Simulation summary

## intermetallic SmPdAg$_{2}$ (P4/mmm)
r²SCAN results
crystallographic density D$_{x}$: 9.75 g/cm^3
energy above the convex hull of competing phases: 166 meV/atom
DOS at E$_{F}$: 0.46 per eV per atom

## intermetallic Au$_{2}$ZrGa (Fm$\bar{3}$m)
r²SCAN results
crystallographic density D$_{x}$: 12.71 g/cm^3
cohesive energy: 4.31 eV per atom
DOS at E$_{F}$: 0.299 per eV per atom

## alpha-quartz GeO2 (P3121)
r²SCAN+rVV10 results
crystallographic density D$_{x}$: 4.39 g/cm^3
energy above the convex hull of competing phases: 102 meV/atom
cohesive energy: 5.05 eV per atom
experiment: density 4.25 g/cm³ (hexagonal, 298 K), cohesive energy 4.9094 eV per atom (hexagonal, 0 K)

## barium terbium palladium oxide BaTb$_{2}$PdO$_{5}$ (P4/mbm)
r²SCAN results
crystallographic density D$_{x}$: 8.47 g/cm^3
energy above the convex hull of competing phases: -16 meV/atom

## intermetallic WPd$_{2}$Pt$_{2}$ (R$\bar{3}$m)
r²SCAN results
crystallographic density D$_{x}$: 17.11 g/cm^3
energy above the convex hull of competing phases: 116 meV/atom
cohesive energy: 5.62 eV per atom
DOS at E$_{F}$: 1.06 per eV per atom

## intermetallic LaAu (Pnma)
PBE results
crystallographic density D$_{x}$: 9.98 g/cm^3
energy above the convex hull of competing phases: -67 meV/atom
cohesive energy: 4.47 eV per atom
DOS at E$_{F}$: 0.81 per eV per atom

## Ce(NH$_{2}$)N (P2$_{1}$/m)
r²SCAN+rVV10 results
crystallographic density D$_{x}$: 5.64 g/cm^3
energy above the convex hull of competing phases: 48 meV/atom
cohesive energy: 4.63 eV per atom

## palladium lead germanide Pd$_{2}$Pb$_{2}$Ge (Cmc2$_{1}$)
r²SCAN results
crystallographic density D$_{x}$: 10.77 g/cm^3
energy above the convex hull of competing phases: 29 meV/atom
cohesive energy: 3.83 eV per atom
DOS at E$_{F}$: 0.42 per eV per atom

## ordered CsSe$_{0.5}$S$_{0.5}$ (Pmc2$_{1}$)
r²SCAN+rVV10 results
crystallographic density D$_{x}$: 4.40 g/cm^3
cohesive energy: 2.98 eV per atom

## holmium rhodium iridium silicide HoRhIrSi$_{2}$ (P4/nmm)
PBEsol results
crystallographic density D$_{x}$: 10.76 g/cm^3
DOS at E$_{F}$: 0.40 per eV per atom

## 1T-zirconium ditelluride
r²SCAN+rVV10 results
crystallographic density D$_{x}$: 6.20 g/cm^3
energy above the convex hull of competing phases: -72 meV/atom
cohesive energy: 4.72 eV per atom
DOS at E$_{F}$: 0.20 per eV per atom
experiment: density 6.38 g/cm³, cohesive energy 4.58 eV per atom (heats of formation)

## scandium cobalt antimonide ScCoSb (Pnma)
r²SCAN results
crystallographic density D$_{x}$: 6.93 g/cm^3
energy above the convex hull of competing phases: 98 meV/atom
cohesive energy: 4.42 eV per atom
DOS at E$_{F}$: 0.15 per eV per atom